Task: estimate the LC-ωPBE result for C₆H₈Al₂O₄ [P1̄].
Answer: theoretical energy gap 9.1 eV

Task: estimate the HSE06 result for ZrNb₂VN₄ [P2/m] (ferromagnetic (100) sheets with alternating magnetization).
Answer: theoretical energy gap 0.0 eV

When CdO (rocksalt, Fm-3m) is measured, the smallest direct gap is 2.3 eV (optical band gap).
Q: What does MVS give for CdO [F4̄3m]?
A: The theoretical smallest direct gap is 0.315 eV.

Q: What does PBEsol give for Au2MgZn [P4/mmm] (on the lattice of Au2AgZn)?
A: The density of states within about 0.2 eV of the Fermi energy is 0.247 states/eV per atom and the Fermi velocity averaged over the Fermi surface is 10.67 10⁵ m/s.

Q: What does PBEsol give for RbKNaP [P63mc]?
A: The Im(ñ) at 193 nm is 0.678.

Q: What does PBEsol+DMFT give for Ca₂NbN₃ [C2/c] (-3% (010) biaxial strain, out-of-plane dimension fixed)?
A: The theoretical energy gap is 2.6 eV.

Task: estimate the GLLB-SC result for a 2D sheet of WMoO₆.
Answer: directionally averaged hole effective mass (harmonic mean) 1.367 m_e

Q: What does LDA give for VHf3S4Te4 [P3m1]?
A: The net magnetization is 0.1 Bohr magnetons per atom.

Task: estimate the PBEsol result for HfAuMn [I4mm] (remark: not the ground state).
Answer: formation energy per atom -0.2 eV per atom

Q: What does WC give for SmAg₂Ge₂ [I4/mmm]?
A: The net magnetization is 1.1 Bohr magnetons per atom.

Task: estimate the PBEsol result for InTa₃Bi₅ [P6/mmm] (biaxially strained by -2% in the (101̄0) plane).
Answer: mean atomic volume 27 A^3/atom

Experiment gives unstrained La2Sn2O7 (cubic, Fd-3m) an optical gap of 3.93 eV (hydrothermal powder, 13 nm crystallites, from absorption edge, UV-vis diffuse reflectance).
Q: What does r2SCAN give for La₂Sn₂O₇ pyrochlore (-2% strain applied along the [001] axis)?
A: The theoretical smallest direct gap is 3.461 eV.

Task: estimate the r2SCAN result for SrHgGeSe₄ [Ama2] (at p = 3 GPa).
Answer: longest center-to-vertex distance in the Sr coordination polyhedron 3.241 Å and ΔV/V_0 -7.412 %

Q: What does PBEsol give for Au₂SiTe₃ [Cm]?
A: The formation energy per atom is 0.1 eV per atom.

As measured, unstrained ZnSiO3 (amorphous) has a refractive index of 1.65 (at 589 nm).
Q: What does PBEsol give for ZnSiO₃ [R32] (biaxially strained by -0.5% in the (0001) plane)?
A: The lowest optical-branch frequency at the BZ center (negative for an imaginary mode) is 91.06 cm⁻¹, the average high-frequency dielectric constant is 3.883, the n_∞ (orientational average) is 1.970 and the n_e − n_o is -0.046.

Task: estimate the PET-MAD-S 1.6 (machine-learned potential) result for NbS [Fm3̄m].
Answer: formation energy per atom -0.6 eV per atom